First-principles data

BiOF (R3̄m), sheared by +4.5% between the [11̄00] and [0001] axes by PET-OMat-S+D3(BJ) (machine-learned potential) → strain energy 3.708 meV atom⁻¹, shearing stress (τ) 1.717 GPa
InPt₆Co (P4/mmm), +1% biaxial strain in (001), no Poisson relaxation by PBEsol (remark: not the ground state) → strain energy 4.824 meV atom⁻¹, average of the two in-plane principal stresses (tension taken as positive) 4.998 GPa
Sn₃Pb₄S₆Se (Cm), -1% [010] uniaxial strain by r2SCAN → strain energy 0.554 meV atom⁻¹, uniaxial stress (tension positive) -0.633 GPa
Al₄In₂PSb₅ (Cm), -3.6% biaxial strain in (001), no Poisson relaxation by MACE-MPA-0 (machine-learned potential) → strain energy 32.98 meV atom⁻¹, average of the two in-plane principal stresses (tension taken as positive) -5.314 GPa